Computed values

Calculations on the nitrogen-zinc pair (NO–ZnGa) in monoclinic Ga2O3 (charge +3, spin 1/2, on the Ga site with 4 O at a mean 1.84 Å and the O site with 3 Ga at a mean 1.91 Å, about Cs symmetry, nucleus: O with 1 N at 1.36 Å and 2 Ga at 1.97 to 2.25 Å, 1.36 Å from the atom with the most spin, mean of 2 alike) with DFT-HSE06 yield a smallest-magnitude principal value of the ¹⁷O hyperfine tensor of 7.52 MHz, an oxygen-17 hyperfine interaction tensor eigenvalue with the middle absolute value of 10.0 MHz, a largest-magnitude principal value of the ¹⁷O hyperfine tensor of -58.3 MHz and a core-polarization contribution to the ¹⁷O isotropic hyperfine coupling constant of 15.9 MHz. Calculations on the reaction O-H* + O-BH2* → (O)2BH* + H2 (later ligand exchange; following O-H* + BH3 → O-BH2* + H2; the grafted B is bonded to one O and one OH of the surface) on OH-functionalized amorphous SiO2 (4.1 groups/nm²) (1.45 nm² surface cell) with HSE06-D3(BJ)//r2SCAN+rVV10 with a CCSD(T) cluster correction (remark: r2SCAN+rVV10 missed its lab check on barriers; one patch of a glass that a learned potential made) yield an activation energy of 1.23 eV and a backward activation energy from the adsorbed product complex of 2.22 eV.